{"formula": "adsorbed SbBr₃ on alpha-cristobalite SiO₂(101), 4.9 single SiOH/nm²", "case": "intact molecule, surface coverage 0.61 nm^-2", "xc": "r²SCAN+rVV10", "shortest adsorbate–surface Sb–O distance [Å]": 2.70, "minimum H-bond length, surface O-H···Br (H···acceptor distance) [Å]": 2.42, "largest adsorption-induced change in Br-Sb bond length [Å]": 0.080}